Calculated properties

Crystal	Case	Method	Remark	Binding energy (positive if bound) relative to interstitial F 4.5 Å into the amorphous Al2O3 (Fermi level at the VBM of orthorhombic Hf0.5Zr0.5O2) [eV]	Binding energy (positive if bound) relative to interstitial F 4.5 Å into the amorphous Al2O3 (Fermi level at mid-gap of orthorhombic Hf0.5Zr0.5O2) [eV]
an O vacancy with added F near the interface of orthorhombic Hf0.5Zr0.5O2(100) on amorphous Al2O3	0.7 Å into the amorphous Al2O3 from interface 1	DFT (r2SCAN)	one site in one model; a lower structure may be missing; not checked against measurements	2.68	2.68